DFT results

Crystal, Case, Functional, Remark, Tensile surface stress along the 7.32 Å in-plane lattice vector (compression negative) [N/m], Surface stress component perpendicular to the 7.32 Å axis (positive in tension) [N/m], Magnitude of the surface shear stress along the 7.32 Å cell edge [N/m]
a free-standing (011) film of 5 cation layers cut from antipolar orthorhombic (Pbca) ZrO2, "indexed on a 10.1 × 5.3 × 5.1 Å cell, bare", r2SCAN+rVV10, not checked against measurements, 5.73, -0.78, 0.02